crystal, symmetry, method, result
Sc6AgTeSe, P-62m, r²SCAN, density 4.985 g/cm³; mean distance to the nearest neighbour 2.861 Å; lattice constant a 7.724 Å; lattice constant c 7.532 Å; mean distance from the Ag site to its 6 nearest neighbours 2.751 Å
Cd2Si, "Fm-3m, no. 225", r²SCAN, density 6.345 g/cm³; mean distance to the nearest neighbour 2.780 Å; lattice constant a 6.421 Å; mean distance from the Cd site to its 4 nearest neighbours 2.780 Å
InCo2, "C2/m, no. 12", PBEsol, density 9.457 g/cm³; mean distance to the nearest neighbour 2.508 Å; lattice constant a 9.633 Å; lattice constant b 2.781 Å; lattice constant c 6.525 Å; β of the conventional cell 110.8 °
PbAl2ZrO6, R32, r²SCAN, density 7.122 g/cm³; mean distance to the nearest neighbour 1.972 Å; lattice constant a 5.296 Å; lattice constant c 12.91 Å; mean distance from the Pb site to its 12 nearest neighbours 2.675 Å